First-principles data

(100)-oriented Li₂CN₂ surface (space group I4/mmm, tetragonal), 3.7 Å thick film / DFT (r2SCAN) / surface energy 0.41 J/m²